Simulation summary

VASP (PBEsol with hybrid band edges) predicts that a cubic GaN crystal with 10^16.5 magnesium atoms per cubic centimeter, grown at 1000 °C and anion share 1 in a hydrogen ambient of 10^−1 bar and subsequently heat-treated at 900 °C (remark: hydrogen from H2 or its compound with the anion, whichever gives it the lower chemical potential) has an acceptor ionization energy E$_{A}$ of 0.127 eV.

VASP (PBEsol with hybrid band edges) gives nitrogen-doped Cu$_{2}$O with a dopant concentration of 10^19.6 cm⁻³, annealed at 550 °C after growth at 1100 °C, an anion share of 1 and a hydrogen partial pressure of 10^−0.5 bar (remark: hydrogen from H2 or its compound with the anion, whichever gives it the lower chemical potential) an acceptor ionization energy E$_{A}$ of 0.512 eV.

VASP (PBEsol with hybrid band edges) predicts that lithium-doped ZnO with a dopant concentration of 10^18 cm⁻³, annealed at 600 °C after growth at 700 °C, an anion share of 0.8 and a hydrogen partial pressure of 10^0 bar (remark: hydrogen from H2 or its compound with the anion, whichever gives it the lower chemical potential) has an acceptor ionization energy E$_{A}$ of 0.400 eV.

VASP (PBEsol) predicts that CuGaO2, doped with 10^17.5 cm⁻³ Mg, grown at 1100 °C with anion share 0.8 and copper share 1 has an acceptor ionization energy E$_{A}$ of 0.452 eV.

VASP (PBEsol with hybrid band edges) gives CuGaSe$_{2}$:Li ([Li] = 10^19 cm⁻³, growth temperature 400 °C, anion share 1, Cu share 1) an acceptor ionization energy E$_{A}$ of 0.0408 eV, a log10 of the compensating charge concentration in cm⁻³ of 19.02 and a thermodynamic supersaturation of -0.359 eV.

VASP (PBEsol with hybrid band edges) gives GeO$_{2}$ doped with aluminum (10^15.6 cm⁻³) and fluorine (10^16 cm⁻³) and annealed at 700 °C following growth at 1300 °C in 10^−2.5 bar of hydrogen with anion share 0.4 (remark: hydrogen from H2 or its compound with the anion, whichever gives it the lower chemical potential) an acceptor ionization energy E$_{A}$ of 0.313 eV.

HSE (33% exact exchange) gives magnesium-doped AlN with a dopant concentration of 10^17 cm⁻³, grown at 1400 °C and anion share 1 an acceptor ionization energy E$_{A}$ of 0.908 eV.

VASP (PBEsol) gives cubic BN, doped with 10^17.1 cm⁻³ Be, grown at 1000 °C with anion share 1 an acceptor ionization energy E$_{A}$ of 0.174 eV.

VASP (PBEsol with hybrid band edges) gives AlN doped with magnesium (10^15.7 cm⁻³) and indium (10^19 cm⁻³) and annealed at 850 °C following growth at 1100 °C in 10^0 bar of hydrogen with anion share 1 (remark: hydrogen from H2 or its compound with the anion, whichever gives it the lower chemical potential) an acceptor ionization energy E$_{A}$ of 1.22 eV.

VASP (PBEsol) predicts that magnesium-doped CuScO$_{2}$ with a dopant concentration of 10^17.41 cm⁻³, annealed at 490 °C after growth at 490 °C, an anion share of 0.42, a copper share of 0 and a hydrogen partial pressure of 10^0 bar (remark: hydrogen from H2 or its compound with the anion, whichever gives it the lower chemical potential) has an acceptor ionization energy E$_{A}$ of 0.256 eV.

HSE (25% exact exchange, 33% in cubic BN) gives diamond (C) doped with boron to 10^19.6 cm⁻³ at a growth temperature of 1700 °C an acceptor ionization energy E$_{A}$ of 0.318 eV.

HSE (33% exact exchange) with PBEsol spin-orbit shift predicts that zinc-doped GaAs with a dopant concentration of 10^17.65 cm⁻³, grown at 800 °C and anion share 1 has an acceptor ionization energy E$_{A}$ of 0.0236 eV.

HSE (33% exact exchange) with PBEsol spin-orbit shift predicts that GaSb with 12% AlSb, doped with 10^18.85 cm⁻³ Zn, grown at 550 °C with anion share 0 has an acceptor ionization energy E$_{A}$ of 0.0134 eV.

HSE (33% exact exchange) gives lithium-doped SnO with a dopant concentration of 10^18.7 cm⁻³, grown at 520 °C and anion share 1 an acceptor ionization energy E$_{A}$ of 0.0606 eV.

HSE (33% exact exchange) predicts that sodium-doped SnSe with a dopant concentration of 10^20.25 cm⁻³, grown at 495 °C and anion share 0.7 has an acceptor ionization energy E$_{A}$ of 0.00300 eV.

VASP (PBEsol with hybrid band edges) gives Al-doped GeSi (10% Si, [Al] = 10^20.48 cm⁻³) grown at 425 °C an acceptor ionization energy E$_{A}$ of 0.00952 eV.

HSE (33% exact exchange) with PBEsol spin-orbit shift predicts that zinc-doped GaSb with a dopant concentration of 10^19.95 cm⁻³, annealed at 500 °C after growth at 700 °C, an anion share of 0.75 and a hydrogen partial pressure of 10^−3 bar has an acceptor ionization energy E$_{A}$ of 0.0106 eV.